Simulation summary

AgSb2Au (Cmmm) | DFT (LDA) | volume per atom 22 Å^3/atom
Si3C (P-4m2), (001)-plane biaxial strain: +2.4% | GFN1-xTB (tight binding) (remark: without LO-TO splitting) | ω_max(Γ) 515 cm-1
ordered Sn0.5Si0.5O2 (Cmmm), uniaxially strained by -1.6% along [100] | DFT-PBEsol (remark: without LO-TO splitting) | ω_max(Γ) 843 cm-1
BaCaF2Cl2 (R-3m) | PET-MAD-S 1.6 (machine-learned potential) | formation energy from the elements -3.2 eV/atom
TiWSi (P-62m) | DFT-PBEsol | volume per atom 15 Å^3/atom
hexagonal close-packed Pd | DFT (LDA) (remark: without LO-TO splitting) | ω_max(Γ) 233 cm-1
PdPtPI (P3m1) | DFT-PBE | volume per atom 20 Å^3/atom
MgGeCS (Pmm2) | HSE06+D3(BJ) | calculated min. direct gap 1.514 eV